First-principles data

Q: What does r2SCAN give for SrI2 [Fm-3m] (+3% biaxial strain in the (001) plane, other dimensions held)?
A: The hole eff. mass (directional harmonic avg.) is 0.659 m_e, the strain energy per atom is 13.41 meV/atom and the direction-averaged in-plane stress σ_ip (positive for tension) is 1.589 GPa.

Q: What does PBEsol give for Sr2CaWO6 [Pmmn]?
A: The wavenumber of the lowest-lying optical phonon at the Brillouin zone centre (negative if imaginary) is -162.3 1/cm.